Simulation summary

crystal  space group  case  functional  remark  result
CAl4Cl6O  R3m, no. 160  -  mBEEF  doubtful  hole effective mass mh* harmonically averaged over directions 1.615 m_0
Sc4RhCo2Hg  R-3m  -2.4% biaxial strain in the (0001) plane  HSE06  -  calculated bandgap energy 0.0 eV